Calculated properties

amorphous SiO2 with 4.1 OH per nm², reaction O-H* + Mo(cht)(CO)3 → O-Mo(CO)3(cht·H)* (Mo(cht)(CO)3 = tricarbonyl(cycloheptatriene)molybdenum) at a full inhibitor layer of acetic acid (bound by AcOH + OH* → C2H3O2* + H2O; 3.4 per nm²), 1.45 nm² cell, gas at 10 Pa
functional: transition-state theory on r²SCAN+rVV10
remark: not checked against measurements; one patch of a glass that a learned potential made; the product can fall back, so it assumes a further step that takes 1 s; the slab has a lower form; with estimated vibrations
log10 of the site-normalised net rate (s⁻¹) at 150 °C, parallel reactions not considered: -24.1
log10 of the site-normalised net rate (s⁻¹) at 250 °C, parallel reactions not considered: -22.2
log10 of the site-normalised net rate (s⁻¹) at 350 °C, parallel reactions not considered: -20.9